{"compound": "Sn3Pd2Ni6Sb", "space_group": "Pmm2", "method": "PBEsol+DMFT", "largest local d moment surviving at long times in the paramagnet [Bohr magnetons]": 0.074, "max. d-shell μ_inst [Bohr magnetons]": 0.978, "effective mass enhancement": 1.340}
{"compound": "Ni5Fe", "space_group": "Cmmm", "method": "PBEsol+DMFT", "largest local d moment surviving at long times in the paramagnet [Bohr magnetons]": 2.486, "max. d-shell μ_inst [Bohr magnetons]": 2.725}
{"compound": "CoW2", "space_group": "Cmcm", "method": "PBEsol+DMFT", "largest local d moment surviving at long times in the paramagnet [Bohr magnetons]": 0.164, "max. d-shell μ_inst [Bohr magnetons]": 1.489, "effective mass enhancement": 1.209}
{"compound": "V2NbSb", "space_group": "Cmcm", "method": "PBEsol+DMFT", "largest local d moment surviving at long times in the paramagnet [Bohr magnetons]": 0.363, "max. d-shell μ_inst [Bohr magnetons]": 1.935, "effective mass enhancement": 1.386}
{"compound": "ordered Mn2Ga0.5Al0.5N", "space_group": "P-6m2", "system": "using the Ti4GaAlN2 cell parameters", "method": "PBEsol+DMFT", "largest local d moment surviving at long times in the paramagnet [Bohr magnetons]": 3.043, "max. d-shell μ_inst [Bohr magnetons]": 3.372}
{"compound": "Ni7Si", "space_group": "P-6m2", "method": "PBEsol+DMFT", "largest local d moment surviving at long times in the paramagnet [Bohr magnetons]": 0.284, "max. d-shell μ_inst [Bohr magnetons]": 1.033, "effective mass enhancement": 1.880}
{"compound": "MoTiV2S8", "space_group": "Pmm2", "method": "PBEsol+DMFT", "largest local d moment surviving at long times in the paramagnet [Bohr magnetons]": 0.663, "max. d-shell μ_inst [Bohr magnetons]": 1.831, "effective mass enhancement": 1.489}
{"compound": "MnCu2AgSe4", "space_group": "P1", "method": "PBEsol+DMFT", "largest local d moment surviving at long times in the paramagnet [Bohr magnetons]": 3.693, "max. d-shell μ_inst [Bohr magnetons]": 3.881}
{"compound": "Cu2Pt2Co3", "space_group": "C2/m", "method": "PBEsol+DMFT", "largest local d moment surviving at long times in the paramagnet [Bohr magnetons]": 1.216, "max. d-shell μ_inst [Bohr magnetons]": 1.745, "effective mass enhancement": 2.941}
{"compound": "Cu2CrSe4", "space_group": "I-42m", "system": "+1% uniaxial strain along [001]", "method": "PBEsol+DMFT", "largest local d moment surviving at long times in the paramagnet [Bohr magnetons]": 0.097, "max. d-shell μ_inst [Bohr magnetons]": 1.915, "effective mass enhancement": 1.093}
{"compound": "Co3Mn2", "space_group": "R-3m", "method": "PBEsol+DMFT", "largest local d moment surviving at long times in the paramagnet [Bohr magnetons]": 3.406, "max. d-shell μ_inst [Bohr magnetons]": 3.598}
{"compound": "Ni5Li", "space_group": "P-62m", "method": "PBEsol+DMFT", "largest local d moment surviving at long times in the paramagnet [Bohr magnetons]": 0.340, "max. d-shell μ_inst [Bohr magnetons]": 1.022, "effective mass enhancement": 2.312}
{"compound": "Sc5RuPd4", "space_group": "P4/mmm", "method": "PBEsol+DMFT", "largest local d moment surviving at long times in the paramagnet [Bohr magnetons]": 0.021, "max. d-shell μ_inst [Bohr magnetons]": 1.427, "effective mass enhancement": 1.011}
{"compound": "Cu2AgCo2", "space_group": "R-3m", "method": "PBEsol+DMFT", "largest local d moment surviving at long times in the paramagnet [Bohr magnetons]": 1.127, "max. d-shell μ_inst [Bohr magnetons]": 1.697, "effective mass enhancement": 3.340}
{"compound": "NiSrSeO6", "space_group": "P312", "method": "PBEsol+DMFT", "largest local d moment surviving at long times in the paramagnet [Bohr magnetons]": 0.000, "max. d-shell μ_inst [Bohr magnetons]": 1.178}
{"compound": "RuCuAl3", "space_group": "I4mm", "system": "+6.75% shear strain between [110] and [001]", "method": "PBEsol+DMFT", "largest local d moment surviving at long times in the paramagnet [Bohr magnetons]": 0.074, "max. d-shell μ_inst [Bohr magnetons]": 1.367, "effective mass enhancement": 1.045}